Computed values

Zn2SnO4 (space group P4122, No. 91), fluorine at an interstitial site (F(i)) / HSE06 hybrid DFT (remark: a lower state may be missing; this method missed its lab check) / lowest charge state that is stable -1 e
MgZn7Se8 (space group F-43m, No. 216), barium-for-zinc substitution (BaZn), an ordered alloy, on the 4b site with 4 Se neighbours at a mean 2.47 Å / DD-RSH-CAM / lowest charge state that is stable 0.00 e
Pb2ZrTiO6 (space group R3m, No. 160), iron-for-titanium substitution (FeTi) / DD-RSH-CAM (remark: the carriers may be the host's own; a charge may not be stable; this method missed its lab check) / lowest charge state that is stable -4 e
wurtzite BeO (space group P63mc, No. 186), cerium-for-beryllium substitution (CeBe) / DD-RSH-CAM (remark: a charge may not be stable; not checked against measurements) / lowest charge state that is stable -4 e
HfZrO4 (space group P21, No. 4), tantalum-for-zirconium substitution (TaZr), an ordered alloy / HSE06 hybrid DFT (remark: this method missed its lab check) / lowest charge state that is stable -3 e
In3AlAs4 (space group P-43m, No. 215), rhenium-for-indium substitution (ReIn), an ordered alloy / DD-RSH-CAM / lowest charge state that is stable 0.00 e
Bi3SbTe6 (space group R-3m, No. 166), carbon at an interstitial site (C(i)), an ordered alloy / HSE06 hybrid DFT (remark: a lower state may be missing; a further charge may be stable; this method missed its lab check) / lowest charge state that is stable -2 e
cristobalite-like GeSe2 (space group I-42d, No. 122), palladium-for-germanium substitution (PdGe) / r2SCAN+rVV10 with HSE06 band edges (remark: a charge may not be stable) / lowest charge state that is stable -3 e
MgAl2O4 spinel, silicon at an interstitial site (Si(i)) / HSE06 hybrid DFT (remark: a lower state may be missing; this method missed its lab check) / lowest charge state that is stable -2 e
LiNbO3-type LiTaO3, gold-for-tantalum substitution (AuTa) / DD-RSH-CAM (remark: a further charge may be stable) / lowest charge state that is stable -4 e